First-principles data

With optB88-vdW on rev-vdW-DF2 geometries, we obtain for an ordered monolayer of the alkyne C8H6 (R-C≡CH → RCC* + ½ H2, R = phenyl) on bare (111)-oriented nickel surface (3.85 molecules per nm², 2 per cell) (remark: not checked against measurements; uncertain by about 0.2 μB) a change in the ferromagnetic slab's spin magnetic moment on monolayer formation of -1.5 μB per molecule. With optB88-vdW on rev-vdW-DF2 geometries, we obtain for an ordered monolayer of the thiol C6H5F9S (R-SH → RS* + ½ H2, R = 1H,1H,2H,2H-perfluorohexyl) on bare (0001)-oriented cobalt surface (2.72 molecules per nm², 1 per cell) (remark: not checked against measurements; uncertain by about 0.2 μB) a change in the ferromagnetic slab's spin magnetic moment on monolayer formation of -0.7 μB per molecule.